SnSb2Te4 in R-3m by optB88-vdW => theoretical E_gap 0.20 eV